{"compound": "Pd6ScTa", "space_group": "P4/mmm", "system": "-3% [110] uniaxial strain", "method": "PET-OMat-S (machine-learned potential)", "strain energy Es [meV/atom]": 11.15, "σ_uniaxial (tensile > 0) [GPa]": -7.956}
{"compound": "KAsO2", "space_group": "Pbcm", "system": "+1% biaxial strain in the (100) plane", "method": "DFT (PBEsol)", "strain energy Es [meV/atom]": 0.799, "direction-averaged in-plane stress σip (positive for tension) [GPa]": 0.885}
{"compound": "O8SiTiZr2", "space_group": "I-4m2", "system": "(001)-plane biaxial strain: -2%", "method": "rigid-ion Morse (force field)", "strain energy Es [meV/atom]": 15.49, "direction-averaged in-plane stress σip (positive for tension) [GPa]": -11.01}
{"compound": "Sc2TiSiO7", "space_group": "Cm", "system": "+0.5% uniaxial strain along [100]", "method": "DFT (PBEsol)", "strain energy Es [meV/atom]": 0.176, "σ_uniaxial (tensile > 0) [GPa]": 1.021}
{"compound": "GePd2Si", "space_group": "P21/m", "system": "(001)-plane biaxial strain: +1.2%", "method": "PET-OMat-S (machine-learned potential)", "strain energy Es [meV/atom]": 2.445, "direction-averaged in-plane stress σip (positive for tension) [GPa]": 2.011}
{"compound": "cubic KNbO3", "system": "(110)-plane biaxial strain: -0.75%", "method": "SevenNet-0+D3(BJ) (machine-learned potential)", "strain energy Es [meV/atom]": 1.573, "direction-averaged in-plane stress σip (positive for tension) [GPa]": -2.601}
{"compound": "AlAsInN", "space_group": "Pmm2", "system": "(001)-plane biaxial strain: -0.75%", "method": "PET-OMAD-S (machine-learned potential)", "remark": "doubtful: it relaxed to a cell whose proportions differ from the given one's by over 8%", "strain energy Es [meV/atom]": 0.738, "direction-averaged in-plane stress σip (positive for tension) [GPa]": -0.857}
{"compound": "Ga2Al2SnO8", "space_group": "C2/m", "system": "+2% biaxial strain in the (100) plane, other dimensions held", "method": "DFT (PBEsol)", "strain energy Es [meV/atom]": 12.07, "direction-averaged in-plane stress σip (positive for tension) [GPa]": 8.273}